Q: What does r2SCAN+rVV10 give for Cs₂Co₃Ga₁₃ (Pmma)?
A: The density is 6.48 g/cm³, the energy above competing phases is 62 meV/atom, the cohesive energy is 3.27 eV/atom and the states at Fermi level is 0.26 per eV per atom.

Task: estimate the r²SCAN result for K2Sc12Ge3P2S10 (C2/m).
Answer: density 3.25 g/cm³, energy above competing phases 24 meV/atom, cohesive energy 5.19 eV/atom and states at Fermi level 0.11 per eV per atom

Task: estimate the r²SCAN result for Ba2ErNbO6 (I4/m).
Answer: density 7.03 g/cm³ and energy above competing phases -78 meV/atom

Q: What does r²SCAN give for LiAuGa2O4 (P-3m1)?
A: The density is 8.14 g/cm³, the energy above competing phases is 44 meV/atom and the cohesive energy is 4.51 eV/atom.

Q: What does r2SCAN+rVV10 give for MgSnN2 (P-4m2)?
A: The density is 5.15 g/cm³, the energy above competing phases is 29 meV/atom and the cohesive energy is 4.25 eV/atom.

Task: estimate the r2SCAN+rVV10 result for HfInB (C2/m).
Answer: density 10.50 g/cm³, cohesive energy 5.82 eV/atom and states at Fermi level 0.428 per eV per atom

Task: estimate the r2SCAN+U result for Ca2Os2O7 (Fd-3m).
Answer: density 7.05 g/cm³ and energy above competing phases 15 meV/atom

Task: estimate the HSE result for Mg₃SiO (P4/mbm).
Answer: density 2.65 g/cm³ and energy above competing phases 192 meV/atom

Task: estimate the r2SCAN+rVV10 result for CaBi2Te4 (R-3m).
Answer: density 6.67 g/cm³ and cohesive energy 3.19 eV/atom

Q: What does r²SCAN give for TiWMo₆Co₈Si₈ (Pm)?
A: The density is 8.65 g/cm³, the energy above competing phases is 9 meV/atom, the cohesive energy is 5.52 eV/atom and the states at Fermi level is 0.59 per eV per atom.

Task: estimate the r²SCAN result for NaPt₄Si₃ (P4/mmm).
Answer: density 11.44 g/cm³, energy above competing phases 14 meV/atom, cohesive energy 5.45 eV/atom and states at Fermi level 0.29 per eV per atom

Task: estimate the r2SCAN+rVV10 result for GdBi7In8S24 (Cm).
Answer: density 5.53 g/cm³, energy above competing phases 34 meV/atom and cohesive energy 3.62 eV/atom

Task: estimate the r²SCAN result for Cd₂PI (Pna2₁).
Answer: density 4.92 g/cm³, energy above competing phases -18 meV/atom and cohesive energy 2.10 eV/atom

Q: What does r²SCAN give for Cu3Zn4 (I-43m)?
A: The density is 7.98 g/cm³, the energy above competing phases is 122 meV/atom, the cohesive energy is 2.51 eV/atom and the states at Fermi level is 0.22 per eV per atom.

Q: What does r²SCAN give for TlMg₁₂Zn₃Se₁₆ (I4̄3m)?
A: The density is 3.88 g/cm³, the energy above competing phases is 37 meV/atom and the cohesive energy is 3.36 eV/atom.

Q: What does r2SCAN+U give for Mn₁₅Si₁₇O₄₈ (P1)?
A: The density is 3.70 g/cm³ and the energy above competing phases is 44 meV/atom.

Q: What does r2SCAN+rVV10 give for CsHf₂₀HTe₈ (Pm) (no spin)?
A: The density is 9.47 g/cm³, the cohesive energy is 5.73 eV/atom and the states at Fermi level is 0.501 per eV per atom.

Q: What does r²SCAN give for calcium phosphide (Ca₃P₂) (C2/m)?
A: The density is 2.22 g/cm³, the energy above competing phases is -33 meV/atom and the cohesive energy is 3.94 eV/atom.
In the lab, Ca3P2 (tetragonal) shows a density of 2.51 g/cm³ (288 K).

Q: What does r2SCAN+rVV10 give for BaCa₂Ru₂O₇ (Cmc2₁)?
A: The density is 5.80 g/cm³, the energy above competing phases is 53 meV/atom, the cohesive energy is 5.61 eV/atom and the states at Fermi level is 0.21 per eV per atom.

Task: estimate the r²SCAN result for Pd₂GaGe (P2₁).
Answer: density 9.74 g/cm³, energy above competing phases 69 meV/atom, cohesive energy 4.20 eV/atom and states at Fermi level 0.31 per eV per atom

Q: What does r2SCAN+rVV10 give for ordered Ta₄Se₃.₅S₃.₅ (R3)?
A: The density is 8.64 g/cm³, the energy above competing phases is 27 meV/atom, the cohesive energy is 5.95 eV/atom and the states at Fermi level is 0.31 per eV per atom.

Task: estimate the r2SCAN+rVV10 result for Ca₂SnO₂ (P4/nmm).
Answer: density 4.54 g/cm³, energy above competing phases 154 meV/atom, cohesive energy 5.19 eV/atom and states at Fermi level 0.12 per eV per atom

Q: What does r2SCAN+rVV10 give for BiVS₃ (Pnma)?
A: The density is 5.72 g/cm³, the energy above competing phases is 13 meV/atom and the cohesive energy is 4.18 eV/atom.

Task: estimate the r²SCAN result for Ba6Mo5AsO24 (P-1).
Answer: density 4.88 g/cm³, energy above competing phases 25 meV/atom and cohesive energy 5.72 eV/atom

Q: What does r2SCAN+rVV10 give for Cs₂Mo₆Te₃Se₃ (P6̄)?
A: The density is 6.29 g/cm³, the energy above competing phases is 10 meV/atom, the cohesive energy is 4.52 eV/atom and the states at Fermi level is 0.03 per eV per atom.

Q: What does r²SCAN give for Cs₃ZnF₅ (I4/mcm)?
A: The density is 4.64 g/cm³, the energy above competing phases is 16 meV/atom and the cohesive energy is 3.71 eV/atom.

Task: estimate the r²SCAN result for Cu₂CdGe₃S₈ (C2).
Answer: density 3.95 g/cm³, energy above competing phases 44 meV/atom and cohesive energy 3.56 eV/atom

Q: What does r²SCAN give for Li₈GeO₆ (P6₃cm)?
A: The density is 2.69 g/cm³, the energy above competing phases is 4 meV/atom and the cohesive energy is 4.31 eV/atom.

Q: What does r²SCAN give for LiSb(PO₄)₂ (C2/m)?
A: The density is 3.50 g/cm³ and the cohesive energy is 4.93 eV/atom.

Q: What does r²SCAN give for barium metatantalate (BaTa₂O₆) (P4/m)?
A: The density is 7.88 g/cm³ and the cohesive energy is 7.16 eV/atom.
Experimentally, BaTa2O6 (hexagonal, P6/mmm) has a density of 7.65 g/cm³ (experimental density).

Q: What does r²SCAN give for Co₃₂Si₁₅B (Cm)?
A: The density is 7.74 g/cm³, the energy above competing phases is 26 meV/atom, the cohesive energy is 5.03 eV/atom and the states at Fermi level is 0.47 per eV per atom.

Task: estimate the r2SCAN+rVV10 result for CuAu-ordered copper aluminum diselenide (P4̄m2).
Answer: density 4.84 g/cm³, energy above competing phases 12 meV/atom and cohesive energy 4.05 eV/atom
Measurements on CuAlSe2 (chalcopyrite, I-42d) find a density of 4.7 g/cm³.